{"formula": "amorphous phase of ZnSnO3", "case": "reaction Zn-O + H2O → Zn-OH + H-O of one molecule with one Zn-O bond, before the molecule is introduced, representative 1.99 Å Zn–O bond, attacked Zn with 4 O neighbours, leaving O with 4 Zn at 90°, 109°, 113° to the bond", "xc": "r2SCAN+rVV10", "remark": "a learned potential made the glass", "Bader charge of the attacked Zn [e]": 1.31, "Bader charge of the leaving O [e]": -1.25}
{"formula": "amorphous phase of Zn2SiO4", "case": "reaction Zn-O + H2 → Zn-H + H-O of one molecule with one Zn-O bond, single 3.4 Å bond chosen for a low TS, attacked Zn in ZnO_3 coordination, leaving O in OSi_1Zn_1 coordination with angles of 107° and 120° to the bond, in the product", "xc": "r2SCAN+rVV10", "remark": "a learned potential made the glass; other bonds change too; reducing the cations instead may be far more favourable; the attacked bond doesn't fully break", "Bader charge of the attacked Zn [e]": 1.14, "Bader charge of the leaving O [e]": -1.46, "Bader charge of the molecule's attacking H [e]": -0.41, "Bader charge of the transferred H [e]": 0.59}